Computed values

crystal	case	theory	mean net atomic charge (Bader) of added F with 2 Zr neighbours [e]	mean F-Zr bond length for added fluorine bonded to 2 Zr [angstrom]
reconstructed, F-bearing fluorinated monoclinic ZrO₂(-111) surface with 1.5 HF adsorbed per nm²	1.33 nm² cell	r2SCAN+rVV10	-0.75	2.149